- Sn8Si7C (Cm), neutral C-on-Si antisite (site 2 of 7), 48-atom cell, from the pure elements: r2SCAN (remark: doubtful: it includes the strain energy of another functional's geometry) formation enthalpy 1.9 eV
- W₂NbTaSe₈ (P3m1), neutral point defect V_W (site 1 of 2), 36 atoms per supercell: OFR2 D(E) averaged from about 0.4 eV below to about 0.4 eV above EF 0.611 states/eV per atom
- ordered Mg₀.₂Hg₀.₈Te (Cm): r2SCAN lattice parameter along the a axis 8.033 Å, unit-cell edge length b 4.643 Å, cell parameter along the c axis 19.06 Å
- Pd₆MnMg (I4mm), (100) surface plane, 7.8 Å thick layer: AM05 electron work function 4.5 eV
- AgPtF₆ (P-31c), neutral point defect V_Pt, 48 atoms per supercell: OFR2 D(E) averaged from about 0.4 eV below to about 0.4 eV above EF 0.496 states/eV per atom
- SnBi11Se9O12 (Amm2): HSE06 (remark: doubtful) largest single-site spin moment (m_max) 0.000 μ_B
- TaNb6Co6 (R-3m), (10-11) surface, 4.2 Å film: r2SCAN (remark: doubtful) E_surf 2.8 J/m^2
- iron difluoride (FeF₂) (C2/m), (110) surface plane, 6.5 Å thick layer: r2SCAN (remark: not the ground state) largest single-site spin moment (m_max) 3.725 μ_B
- BiGaNi₅ (P4/mmm), point defect In_Bi, substitution level 1/4: r2SCAN D(E) averaged from about 0.4 eV below to about 0.4 eV above EF 0.776 states/eV per atom
- HgCdMgS₃ (Imm2): LDA calculated bandgap 0.8 eV
- BiHf₂Ba₃O₉ (P-3), point defect Sr_Ba (site 2 of 2), substitution level 1/9: PBEsol (remark: doubtful: the average over energy may be far from the value at the Fermi level itself, and can even change the other way) D(E) averaged from about 0.4 eV below to about 0.4 eV above EF 0.180 states/eV per atom
- Al₂VTi (P4/mmm), (110) surface plane, 3.8 Å thick layer: PBEsol+SOC D(E) averaged from about 0.2 eV below to about 0.2 eV above EF 0.850 states/eV per atom, largest single-site spin moment (m_max) 0.631 μ_B, magnitude of the largest atomic orbital magnetic moment 0.009 μ_B
- AgAuZrHf (P4mm): HSE06 D(E) averaged from about 0.2 eV below to about 0.2 eV above EF 0.421 states/eV per atom, mean Fermi speed 5.428 10⁵ m/s
- Ni₄IrCa₂Sb₃ (C222), point defect Cu_Ni (site 3 of 3), substitution level 1/12: r2SCAN+rVV10 substitutional energy 0.2 eV
- Al₃Ag₈ (C2/m), neutral point defect Al_Ag (site 3 of 4), 33-atom host supercell, Al-rich regime: r2SCAN+SOC (remark: doubtful: it includes the strain energy of another functional's geometry) formation enthalpy 0.0 eV
- dittmarite-type KH₂MnPO₅, (100) surface plane, 11.3 Å thick layer: mTASK (remark: not the ground state) VBM depth below vacuum 4.4 eV